DFT results

Formula & Symmetry & System & Method & Remark & Result \\
\hline
Ta at the Σ5 (210)[001] symmetric tilt grain boundary in fcc Rh & - & one solute atom per 0.81 nm² & RPBE & the same calculation in r2SCAN missed its lab check & solute binding energy at the most stable site relative to a substitutional site in bulk Rh, negative if bound -0.09 eV \\
O-deficient site (V_O) with 2 H added, close to the a-HfO2/a-In2O3 interface & - & 5.4 Å into the amorphous HfO2 from interface 1 & HSE06 & one site in one model; a nearby site is lower; a lower state of another sort isn't counted; a lower structure may be missing; not checked against measurements & energy released on binding 2 free H atoms at constant charge +2 5.17 eV \\
a-Al2O3 (7.2 OH/nm²) & - & reaction WF6 → WF5* + F* at a full inhibitor layer of acetic acid (bound by AcOH + OH* → C2H3O2* + H2O; 5.4 per nm²), less one molecule per cell,, 1.11 nm² cell, gas at 10 Pa & transition-state theory on ωB97M-V//r2SCAN+rVV10 & not checked against measurements; a higher saddle may lie on the way; a product has no bond to the surface, and might desorb; a surface atom is drawn up, over an unknown barrier; from a constrained structure, not a true saddle; one patch of a glass that a learned potential made; the reference layer relaxed to a lower form; the slab has a lower form; the top may be a constrained point on the way into the layer; with estimated vibrations & base-10 logarithm of the per-site net rate in s⁻¹ at 250 °C, assuming no competing reactions -21.3; base-10 logarithm of the per-site net rate in s⁻¹ at 400 °C, assuming no competing reactions -16.7; base-10 logarithm of the per-site net rate in s⁻¹ at 550 °C, assuming no competing reactions -13.8 \\
a-InGaZnO4 (low density, 4.75 g/cc) & - & O atom (neighbours Ga at 1.80 Å (which has 4 O), In at 2.17 Å (5 O), In at 2.29 Å (5 O)), defect-free, quenched sample 6 & r2SCAN ΔSCF & not checked against measurements; a learned potential made the glass & EB(O 1s) − ⟨EB(O 1s, defect-free film)⟩ -0.36 eV \\
gas-phase dissociation CF3CH2OH⁺ → CF3CH2⁺ (rearranged) + OH & - & parent molecule: 2,2,2-trifluoroethanol & ωB97M-V//ωB97X-D3(BJ) & not checked against measurements & ΔE of dissociation at 0 K 1.95 eV \\
surface-bound Co(CH3N(CH2)CH2CH2N(CH3)CH3)Cl2 on CoAl(110) with mixed aluminum–cobalt termination & - & - & rev-vdW-DF2 & this method missed its lab check & formation energy relative to Co(s), CH4(g), NH3(g), HCl(g) and H2(g) 3.24 eV \\
a-SiO2 (4.1 OH/nm²) & - & Si atom (in a molecule with no bond to the surface; bonded to N and 3 C) of intact adsorbed trimethyl(pyrrolidino)silane, coverage 0.69 per nm² & HSE06 ΔSCF on r2SCAN+rVV10 geometries & its lab check passed, but had no case like this; one small patch, and a learned potential made the glass; the surface is metastable, as it has a lower form; at best metastable, as a reacted form is lower & Si 2p3/2 core ionization energy (relative to the vacuum level of the surface with no adsorbate, calibrated using one experimental peak) 106.40 eV; Si 2p3/2 binding energy shift relative to the substrate peak -2.51 eV \\
monoclinic (P21/c) ZrO2 with Lu on 3.12% of the cation sites and Nb on 3.12% of the cation sites & - & stress-free, one quasi-random Zr30LuNbO64 cell & HSE06 on r2SCAN+rVV10 geometries & not checked against measurements & ΔE_HOMO relative to the polar Pca2_1 phase, aligned at the anions -0.01 eV; CBO with respect to the polar Pca21 phase, aligned at the anions -0.08 eV \\
surface reaction CH2C(C)CH2* + O* ⟶ CH2C(C)CH* + OH* on the Ru(10-11) slab & - & - & RPBE//rev-vdW-DF2 & - & activation barrier with respect to the separately adsorbed reactants 1.75 eV \\
the reaction NH3* + F* → NH2* + HF* on Mo(110) precovered with 7.1 F per nm² & - & 1.12 nm² cell & r2SCAN+rVV10//rev-vdW-DF2 & the same calculation in rev-vdW-DF2 missed its lab check on clean surfaces' barriers; the layer rearranges into a higher form than its reference, and a lower one may exist; an adsorbed state may be short-lived & activation barrier for the back reaction starting from separately adsorbed products 0.16 eV \\
Pd2Si & P-62m & free-standing 0.32 nm thick (11-20) film, 5 atomic layers, unlike faces with the top one Pd-terminated and cut 0.44 Å above the next Pd layer, 300 K, current along [0001] & PBEsol on rescaled r2SCAN geometries & not checked against measurements & ballistic conductance per unit width 2.07 G₀/nm; Sharvin conductance per unit cross section GSh/A 0.498 ×10¹⁵ S/m²; per-area ballistic conductance ratio (G/A)/(G/A)_bulk 1.04; (σ/τ)/(σ/τ)_bulk at equal constant τ 0.570 \\
the gas-phase reaction LaCl2 → LaCl + Cl & - & - & a collision-limit estimate on PBE0-D3(BJ) & not checked against measurements; a ground state's spin is unsure & log10 of an upper bound on the high-pressure rate constant in s⁻¹ at 200 °C -40.7; log10 of an upper bound on the high-pressure rate constant in s⁻¹ at 300 °C -30.9; log10 of an upper bound on the high-pressure rate constant in s⁻¹ at 400 °C -24.0 \\
amorphous Ta3N5 & - & reaction Ta-N + H2O → Ta-OH + H-N of one molecule with one Ta-N bond, at one 2.17 Å bond picked as typical, with the attacked Ta bonded to 7 N, and the leaving N to 3 Ta at angles of 98° and 100° to the bond & PBE0-D3(BJ) on r2SCAN+rVV10 geometries & the same calculation in r2SCAN+rVV10 missed its lab check on reaction energies; a learned potential made the glass; other bonds change too; the search is unsure in glasses with a metal; the molecule falls apart with no barrier; the attacked bond doesn't fully break & ΔEr with respect to the isolated gas molecule and the empty glass host (exothermic if < 0) -1.11 eV \\
solid Ga2(C7H17N2)2H4 (C7H17N2 has SMILES CN(C)CC(C)(C)C[NH-]) & - & molecular crystal, space group P21/c, 2 formula units per primitive cell & rev-vdW-DF2 & - & mean Ga-N bond length 2.015 Å; min. intermol. H-H dist. 2.23 Å; min. intermol. C-H dist. 3.06 Å; min. intermol. C-C dist. 3.79 Å; min. intermol. Ga-Ga dist. 3.93 Å \\
amorphous In-Ga-Zn oxide (In:Ga:Zn = 4:2:3) & - & H atom (of a hydroxyl; nearest O at 0.977 and 2.10 Å; its O has In at 2.17 Å (which has 5 O), In at 2.32 Å (6 O), In at 2.43 Å (5 O)) at an O vacancy holding two H (charge +2; as one H on metal and a hydroxyl; the missing O was bonded to 3 In; nearest metals In at 2.1 Å, In at 2.5 Å, Zn at 2.8 Å, In at 2.9 Å and Zn at 3.4 Å) & HSE06 on r2SCAN geometries & such values missed their lab check, which had only other elements; a learned potential made the glass & nuclear quadrupole coupling constant C_Q of ²H 0.264 MHz; ηQ 0.03 \\
amorphous indium gallium zinc oxide with an atomic ratio of In:Ga:Zn = 1:2:1 & - & Zn atom (neighbours O at 1.91, 1.92, 2.04 and 2.39 Å; nearest metal Zn at 2.97 Å; 2.15 Å from the defect) at an O vacancy (charge +2; the missing O was bonded to 1 In, 1 Ga and 1 Zn; nearest metals Zn at 2.1 Å, Ga at 2.7 Å, In at 2.9 Å, Zn at 3.4 Å and Ga at 3.5 Å) & HSE06 ΔSCF on r2SCAN geometries & not checked against measurements; a learned potential made the glass; includes a lasting rearrangement of the glass; without the cell's charged background, about 0.2 eV higher per unit of positive charge & EB(Zn 2p) − ⟨EB(Zn 2p, defect-free film)⟩ 0.77 eV \\
substitutional N on the O site in amorphous In-Ga-O (In:Ga = 3:1) & - & at an O site originally bonded to In at 2.15 Å, In at 2.16 Å, In at 2.17 Å, In at 2.21 Å & HSE06 & a learned potential made the glass; not checked against measurements, and a related check on crystals missed; the RPA puts such levels lower in energy; one site in one model; includes a lasting rearrangement of the glass & transition level ε(1−/1+) measured down from the CBM 1.06 eV \\
elemental silicon-I & - & (Sn_Si–N_i) defect complex, charge 0, spin 1/2, about Cs symmetry, nucleus: Si with 4 Si at 2.33 to 2.36 Å, 3.75 Å from the atom with the most spin, mean of 2 alike & DD-PBE0 on HSE06 geometries & sensitive to the k-mesh; the isotropic part lacks core polarization & isotropic ²⁹Si hyperfine parameter A_iso -19.5 MHz; anisotropic ²⁹Si hyperfine constant b (A∥ = a + 2b) -3.02 MHz \\
Sn at the coincidence interface of Mo(001) with TiN(001) & - & substituting for Mo 2.9 Å from the interface plane, one solute atom per 0.79 nm², matched at 8:9 surface cells, rotated by 45°, TiN strained by -0.7% and -0.7% & r²SCAN & not checked against measurements; an idealized interface, with no sites tried inside the TiN & segregation energy ΔE_seg from a bulk Mo substitutional site (negative if bound) -0.41 eV \\
Si0.5Ge0.5(100)-p(2×2) (clean, asymmetric-dimer model) & - & surface Ge atom (bonded to H and 3 Si; 0.4 Å below the adsorbate-free surface's top heavy atom) beside reacted H2S (split into SH (on Si) and H (on Ge)), coverage 0.82 per nm² & r2SCAN+rVV10 & one random arrangement of the alloy; other products may be lower & Ge–H bond length 1.54 Å; distance from Ge to its nearest bonded Si neighbour 2.41 Å; max. Ge-Si bond distance 2.46 Å \\
amorphous indium gallium zinc oxide with an atomic ratio of In:Ga:Zn = 2:2:1 & - & O atom (bonded to 2 In and 2 Ga at 1.88 to 2.54 Å), defect-free, quenched sample 8 & r²SCAN & such values missed their lab check; a learned potential made the glass & C_Q(¹⁷O) 4.19 MHz; ηQ 0.59 \\
Cu (copper) & Fm-3m, no. 225 & F_i, another low site, F next to 4 Cu, 1.55 Å from the nearest ideal Cu site & r²SCAN & not checked against measurements & E − E_ref (no ZPE, ref. = most stable site in r2SCAN, with F adjacent to 6 Cu) 0.01 eV \\
SiClI3 on Si-terminated tetragonal WSi2(112) & - & - & rev-vdW-DF2 & an adsorbate has partly split & change in zero-point vibrational energy (ZPVE) upon adsorption -0.01 eV; net charge of the adsorbed species by Bader analysis -1.05 e; ΔΦ_ads at an area of 1.24 nm² per adsorbate 0.63 eV; highest harmonic wavenumber of the adsorbate 299 cm⁻¹ \\
baddeleyite-type hafnium(IV) oxide & - & F_O, charge -1, at a 3-fold site of O, C1 symmetry, atom: the defect's F, with 3 Hf and 2 O as neighbours & RPBE at r2SCAN's lattice & - & highest single-atom vibrational wavenumber with all other atoms frozen 444 cm⁻¹ \\
intermediate in the aqueous oxidation of the Si-H bond of Si(GeH3)2(SiH3)-H (a cluster model of SiGe) by H2O2 & - & 3 further explicit waters, etchant at 1 mol/L, multistep oxidation; at this point: adduct & ωB97M-V/SMD//B3LYP-D4 & - & Wiberg bond index (WBI) for the Si-H bond to the departing group 0.90; IAO partial charge of the central Si 0.38 e; net atomic charge of the leaving H from IAO population analysis -0.15 e; WBI(Si–O, new bond) 0.33 \\
α-germanium(II) selenide & - & Cr_i & HSE06 & - & nearest-neighbour distance dNN of Cr (neighbour: Se), charge +2 2.49 Å; nearest-neighbour distance dNN of Cr (neighbour: Se), charge +1 2.50 Å; nearest-neighbour distance dNN of Cr (neighbour: Se), charge 0 2.38 Å \\
reaction Pt(CH3)(Cp)* → Pt(Cp)* + CH3* on Si-terminated PtSi(011) (axes b < a < c) & - & - & optB88-vdW//rev-vdW-DF2 & this method puts whole depositions too far uphill; the surface itself rearranges & energy change of the surface reaction, each species adsorbed on its own -1.16 eV \\
the reaction C2H2* → 2 CH* on Si-terminated tetragonal MoSi2(112) precovered with 7.3 Si per nm² & - & 1.24 nm² cell & harmonic transition-state theory on optB88-vdW//rev-vdW-DF2 & the same calculation in rev-vdW-DF2 missed its lab check on clean surfaces' barriers; the surface itself rearranges; the layer rearranges into a lower form than its reference; the barrier may be too high, as the path starts above the reactants' lowest state; counts from the reactant's rearranged layer; the top may be too high, as its layer is in a higher form than the reactant's; the search may have missed a lower arrangement of the layer & log₁₀ of the forward rate constant kf (s⁻¹) at 200 °C -7.2; log₁₀ of the forward rate constant kf (s⁻¹) at 300 °C -3.7; log₁₀ of the forward rate constant kf (s⁻¹) at 400 °C -1.2 \\
gas-phase reaction HfCpCl3 + SiH3NHSiH3 → Hf(N(SiH3)2)Cl3 + CpH & - & second reactant: a molecular model of an imide bridge; surface modeled: silicon nitride & transition-state theory with Eckart tunneling on PW6B95-D3(BJ)//ωB97X-D3(BJ) & not checked against measurements; another of the model's groups binds in the highest saddle, which may lie too low & log10 k_HPL at 100 °C (k in cm³/molecule/s) -32.9; log10 k_HPL at 200 °C (k in cm³/molecule/s) -29.5; log10 k_HPL at 300 °C (k in cm³/molecule/s) -27.2; log10 k_HPL at 400 °C (k in cm³/molecule/s) -25.6 \\
beta-trisilicon tetranitride & - & Ag_i, charge -1, atom: N with 3 Si at 1.72 to 1.83 Å, 4.3 Å from the defect & HSE06 ΔSCF on r2SCAN geometries & such values missed their lab check & nitrogen 1s core-electron binding energy minus its value at the same site in the defect-free lattice -0.84 eV; N 1s BE shift referenced to the mean over N sites in the pristine host -1.14 eV \\
an isolated pair of neutral Mg and La atoms & - & lowest electronic state found, relative to the separate atoms & scalar-relativistic MP2 & not checked against measurements & interatomic potential energy U(r) at r = 0.6 Å 733.0 eV; interatomic potential energy U(r) at r = 0.7 Å 443.8 eV; interatomic potential energy U(r) at r = 0.8 Å 274.7 eV; interatomic potential energy U(r) at r = 0.9 Å 178.7 eV; interatomic potential energy U(r) at r = 1 Å 122.9 eV; interatomic potential energy U(r) at r = 1.1 Å 88.27 eV \\
an extra In atom in amorphous Ta36Si14N50 & - & relaxed from the largest voids, mean over sites & RPBE on r2SCAN geometries & not checked against measurements; a learned potential made the glass; the glass settled further at some sites & solution energy with bulk indium as the reference state 1.85 eV \\